isolated Ru adatom at the A step of stepped Ru(0001), the step having a square microfacet and Ti in every third edge site by transition-state theory on RPBE with PBEsol's prefactor (remark: the same calculation in r2SCAN+rVV10 missed its lab check on barriers; the adatom is metastable, as it's lower once it enters or rearranges the surface; the added element's arrangement is assumed; the prefactor is assumed, and may be tenfold off) => frequency per pathway of exchange descent at the step edge at 25 °C 400000 s⁻¹, frequency per pathway of exchange descent at the step edge at 100 °C 9.9e+06 s⁻¹, frequency per pathway of exchange descent at the step edge at 250 °C 3.8e+08 s⁻¹, frequency per pathway of exchange descent at the step edge at 400 °C 2.9e+09 s⁻¹
a single Ir adatom at a close-packed step of Rh(100) by transition-state theory on PBEsol (remark: the same calculation in r2SCAN+rVV10 missed its lab check on barriers; the prefactor is assumed, and may be tenfold off) => frequency per pathway of exchange descent at the step edge at 25 °C 0.00012 s⁻¹, frequency per pathway of exchange descent at the step edge at 100 °C 0.22 s⁻¹, frequency per pathway of exchange descent at the step edge at 250 °C 1200 s⁻¹, frequency per pathway of exchange descent at the step edge at 400 °C 130000 s⁻¹
isolated Ru adatom at the B-type step (triangular microfacet) on Cu(111) by transition-state theory on RPBE with r2SCAN+rVV10's prefactor (remark: the same calculation in r2SCAN+rVV10 missed its lab check on barriers; the adatom is metastable, as it's lower once it enters or rearranges the surface; the prefactor is assumed, and may be tenfold off; only a scale, as the barrier is under 3 kT) => frequency per pathway of exchange descent at the step edge at 25 °C 1e+12 s⁻¹, frequency per pathway of exchange descent at the step edge at 100 °C 1.1e+12 s⁻¹, frequency per pathway of exchange descent at the step edge at 250 °C 1.1e+12 s⁻¹, frequency per pathway of exchange descent at the step edge at 400 °C 1.2e+12 s⁻¹
Ir/Ir(111), single adatom at a B-type step by transition-state theory on r2SCAN+rVV10 (remark: this method missed its lab check on barriers; the prefactor is assumed, and may be tenfold off) => frequency per pathway of exchange descent at the step edge at 25 °C 1100 s⁻¹, frequency per pathway of exchange descent at the step edge at 100 °C 82000 s⁻¹, frequency per pathway of exchange descent at the step edge at 250 °C 1.1e+07 s⁻¹, frequency per pathway of exchange descent at the step edge at 400 °C 1.7e+08 s⁻¹